Computed values

CaLa2ZrO6 [No. 146]
functional: PBEsol
mean electron mass: 1.04 m_e